First-principles data

1. PbTcO3 (Fd-3m): r²SCAN mean force-constant self-term for Pb 54 N/m, mean force-constant self-term for Tc 458 N/m, mean force-constant self-term for O 173 N/m